Simulation summary

At the DFT-r2SCAN level, Y6Ge2PS3 (C2/m) shows a formation energy from the elements of -1.85 eV per atom.